Simulation summary

Crystal & Space group & System & Theory & Result \\
\hline
hexagonal boron nitride & No. 194 & diffusion of interstitial S, net charge 0 & r²SCAN & E_mig within the (0 0 1) plane 0.11 eV \\
Sc2Sb(110) surface & No. 129 & top layer a half-occupied layer of Sc, then ScSb & r²SCAN & mean tensile surface stress (τ_11 + τ_22)/2 0.9 N/m \\
monoclinic hafnium oxide & No. 14 & complex of a S dopant on an O site and a Zr dopant on a Hf site & HSE06 & pair binding energy (energy cost of separating the pair) for E_F at midgap 0.04 eV; pair binding energy (energy cost of separating the pair) for E_F at the CBM 0.21 eV; pair binding energy (energy cost of separating the pair) for neutral defects 0.04 eV \\
Y3LaO6(001) surface & No. 5 & top layer Y, then O, from the bulk band edges & HSE06 & E_vac − E_VBM 5.15 eV \\